DFT results

melt-quenched amorphous InGaZnO4 (quench rate 3 K/ps), O atom (bonded to 2 In and 1 Ga; 3.42 Å from the defect) at an O vacancy (charge 0; the missing O was bonded to 1 In and 2 Ga; nearest metals Ga at 1.7 Å, In at 1.9 Å, Ga at 2.4 Å, In at 3.3 Å and Ga at 3.4 Å) by LAK on r²SCAN geometries (remark: such values missed their lab check; a learned potential made the glass) -> quadrupole coupling C_Q of ¹⁷O 4.25 MHz